Computed values

Crystal	Space group	System	Method	Calculated VBM–CBM gap [eV]
RbGeO6I	P312	-	MS0	3.20
PtLuP	P-6m2	constrained to the YPtP lattice	HSE06	0.00